Calculations on Al₂PAs in R3m, rhombohedral with PET-OMat-S+D3(BJ) (machine-learned potential) yield a bulk modulus of 81 GPa.